First-principles data

optB88-vdW//rev-vdW-DF2 predicts that the dissociation HCHO* → CH2* + O* on the Mo(110) surface precovered with 1.1 toluene molecules per nm² (periodic surface cell of 1.75 square nanometres) (remark: the same calculation in rev-vdW-DF2 missed its lab check on clean surfaces' barriers; any barrier to entering the layer is left out) has an energy of the activated complex relative to the reactant in the gas phase of -1.97 eV.

r2SCAN+rVV10//rev-vdW-DF2 predicts that the reaction Ru(Me-amd)2(CO)2* → Ru(CH3NC(CH3)NCH2)(Me-amd)(CO)2* + H* on Al-terminated RuAl(100) precovered with 2.5 CH3 per nm² (1.61 nm² cell, Me-amd: N,N'-dimethylacetamidinate) (remark: the same calculation in rev-vdW-DF2 missed its lab check on clean surfaces' barriers; the barrier may be far too high, as the path may not begin at the reactant's lowest pose; any barrier to entering the layer is left out) has an energy of the activated complex relative to the reactant in the gas phase of -1.19 eV.